Crystal & System & Theory & Remark & Intrinsic atomic orbital charge on Cr [e] & Intrinsic atomic orbital charge on the NO3 ligand [e] & Mean intrinsic atomic orbital charge per water ligand [e] & Intrinsic atomic orbital charge on the hydroxide ligand [e] & Intrinsic atomic orbital charge on the most positive H [e] & Spin population on Cr \\
\hline
aqueous [Cr(NO3)(OH)(H2O)4]⁺ & octahedral, quartet, ligand bound by 1 O; ligand, in any protonation state: nitrate & ωB97M-V/SMD//B3LYP-D4 with no outer waters & a structure keeps a stray imaginary mode & 1.55 & -0.70 & 0.17 & -0.54 & 0.447 & 2.90 \\